DFT results

intermetallic CoAgZn₂ (P4/mmm) by r2SCAN => interband ε2 (3 eV) 9.0, interband ε2 (5 eV) 8.0
neodymium palladium phosphide (NdPdP) (P6₃/mmc) by r2SCAN => interband ε2 (3 eV) 8.7, interband ε2 (5 eV) 8.3
L12 PdAu₃ by r2SCAN => interband ε2 (3 eV) 12, interband ε2 (5 eV) 5.2
intermetallic TaZn₂ (Fd3̄m) by r2SCAN => interband ε2 (0.5 eV) 40, interband ε2 (0.75 eV) 32, interband ε2 (1 eV) 41, interband ε2 (1.25 eV) 45, interband ε2 (1.5 eV) 24, interband ε2 (2 eV) 17
intermetallic CeAu₃Al₇ (R3̄c) by r2SCAN => interband ε2 (0.5 eV) 24, interband ε2 (0.75 eV) 23, interband ε2 (1 eV) 29, interband ε2 (1.25 eV) 35, interband ε2 (1.5 eV) 30, interband ε2 (2 eV) 30
intermetallic LaCu₁₀In (Pmmm) by r2SCAN => interband ε2 (0.5 eV) 99, interband ε2 (0.75 eV) 76, interband ε2 (1 eV) 55, interband ε2 (1.25 eV) 34, interband ε2 (1.5 eV) 23, interband ε2 (2 eV) 14
intermetallic Pt₃Cu₂Zn (P3̄m1) by r2SCAN => interband ε2 (3 eV) 10, interband ε2 (5 eV) 5.6
scandium gold aluminum carbide (Sc₄AuAlC₂) (P6̄m2) by r2SCAN => interband ε2 (0.5 eV) 45, interband ε2 (0.75 eV) 36, interband ε2 (1 eV) 15, interband ε2 (1.25 eV) 13, interband ε2 (1.5 eV) 14, interband ε2 (2 eV) 19
strontium platinum boride (Sr₂Pt₅B₄) (C2/m) by r2SCAN => interband ε2 (0.5 eV) 45, interband ε2 (0.75 eV) 25, interband ε2 (1 eV) 27, interband ε2 (1.25 eV) 22, interband ε2 (1.5 eV) 19, interband ε2 (2 eV) 15
intermetallic Y₄NiPd₃ (Pm) by r2SCAN => interband ε2 (0.5 eV) 45, interband ε2 (0.75 eV) 47, interband ε2 (1 eV) 33, interband ε2 (1.25 eV) 25, interband ε2 (1.5 eV) 21, interband ε2 (2 eV) 16
intermetallic Fe₂Ni (P3̄m1) by r2SCAN => interband ε2 (0.5 eV) 33, interband ε2 (0.75 eV) 23, interband ε2 (1 eV) 17, interband ε2 (1.25 eV) 19, interband ε2 (1.5 eV) 26, interband ε2 (2 eV) 20
intermetallic CaRhPtAl₅ (Imm2) by r2SCAN => interband ε2 (3 eV) 11, interband ε2 (5 eV) 6.5